DFT results

According to BLYP, CuNi2Au3Ag3In6 (space group R3) (remark: doubtful: it includes the strain energy of another functional's geometry) has a NiAuAgIn2–CuAuAgIn2 mixing energy (P3m1 endmembers as reference) of -4.598 meV per atom.